Calculations on In4Ga2ScAlN8 (C2) with HSEsol (remark: doubtful: it includes the strain energy of another functional's geometry) yield an energy of mixing from In2GaAlN4 and In2GaScN4 in the I-4 structure of 10.34 meV/atom.